First-principles data

| crystal | case | functional | remark | core-level Cu 2p3/2 binding energy (from the Fermi level, calibrated to one measured line) [eV] | core-level Cu 2p3/2 binding-energy shift (relative to the substrate's own line) [eV] |
|---|---|---|---|---|---|
| pristine Cu(111) | surface Cu atom (bonded to 9 Cu, and to In of the adsorbate; level with the adsorbate-free surface's top heavy atom; one of 3 alike) beside intact adsorbed InMe3, surface coverage 1.14 nm⁻² | PBEsol ΔSCF on r2SCAN+rVV10 geometries | its lab check passed, but had no case like this; at best metastable, as a reacted form is lower | 932.63 | -0.18 |